First-principles data

We ran GFN1-xTB (tight binding) on Nb2MoWS6Se2 (P1) (-1% isotropic strain within the (001) plane) and found that its DOS near E_F (about ±0.4 eV) is 0.569 states/eV per atom, its E_strain is 0.463 meV/atom and its average in-plane stress (σ_xx + σ_yy)/2 (tensile > 0) is -1.149 GPa.
When Nb3CrC2N2 (P3m1) (spin-paired calculation) is calculated with GGA-PBEsol, the DOS near E_F (about ±0.4 eV) is 0.547 states/eV per atom and the E − E(FM start) is -28.89 meV per Cr atom.
When Al3HfRh8 (P3m1) is calculated with HSE, the DOS near E_F (about ±0.4 eV) is 0.515 states/eV per atom.
When In2GaAs3 (C2/m) is calculated with HSE, the DOS near E_F (about ±0.4 eV) is 0.253 states/eV per atom.
We ran GGA-PBEsol on HfZr3P4 (P-6m2) and found that its DOS near E_F (about ±0.4 eV) is 0.290 states/eV per atom and its E − E(P3m1 ordering) is 0.011 meV/atom.
We ran vdW-DF-cx on Ti2SeS (P-3m1) and found that its DOS near E_F (about ±0.4 eV) is 0.687 states/eV per atom.
When CoPtIr2Ge2Si6 (Pm) is calculated with HSE, the DOS near E_F (about ±0.4 eV) is 0.224 states/eV per atom.
When La4AsSe7 (P-4m2) is calculated with DFT-LDA, the DOS near E_F (about ±0.4 eV) is 0.181 states/eV per atom.
When Pd8CuAuIn6 (I4/mmm) (uniaxial [100] strain of -1.5%) is calculated with GAM, the DOS near E_F (about ±0.4 eV) is 0.333 states/eV per atom.
When L10 MnGa (P4/mmm) (+3% uniaxial strain along [110], other dimensions held) is calculated with GGA-PBEsol (remark: not the ground state), the DOS near E_F (about ±0.4 eV) is 1.294 states/eV per atom, the maximum local spin moment is 2.431 μB and the uniaxial normal stress (compression negative) is 1.353 GPa.
We ran DFT-LDA on Pb5SnS5Te (P3m1) (-0.5% biaxial strain in the (0001) plane) and found that its DOS near E_F (about ±0.4 eV) is 0.064 states/eV per atom.
We ran HSEsol on Au4Ag3CdIn (P-1) (P-1-ordered, unlike-pair fraction 67%) and found that its DOS near E_F (about ±0.4 eV) is 0.235 states/eV per atom.
When Fe2Co2Pd4As3P (Fmm2) is calculated with optB88-vdW, the DOS near E_F (about ±0.4 eV) is 0.836 states/eV per atom.
When Ca2PtRhSi2 (P21/m) (-0.75% isotropic strain within the (001) plane) is calculated with AM05, the DOS near E_F (about ±0.4 eV) is 0.566 states/eV per atom.
We ran GFN1-xTB (tight binding) on Ge3Si2C (P3m1) (+2% biaxial strain in the (10-10) plane) and found that its DOS near E_F (about ±0.4 eV) is 0.212 states/eV per atom, its E_strain is 6.709 meV/atom and its average in-plane stress (σ_xx + σ_yy)/2 (tensile > 0) is 2.663 GPa.
When Sc2CrNi9 (P4/mmm) (+1.5% uniaxial strain along [001], other dimensions held) is calculated with BEEF-vdW, the DOS near E_F (about ±0.4 eV) is 1.035 states/eV per atom, the spin polarisation near the Fermi level is 33.54 %, the maximum local spin moment is 1.804 μB, the E_strain is 1.877 meV/atom and the uniaxial normal stress (compression negative) is 3.197 GPa.